First-principles data

Task: estimate the PBE+D4 result for BiSb3Se2Te3S (Cm).
Answer: alloy formation enthalpy from the Cm parent compounds BiSb3Se2Te4 and BiSb3Se2S4 2.611 meV/atom

Q: What does PBE+D4 give for BiSb3Se2TeS3 (Cm, No. 8)?
A: The alloy formation enthalpy from the Cm parent compounds BiSb3Se2Te4 and BiSb3Se2S4 is 41.57 meV/atom.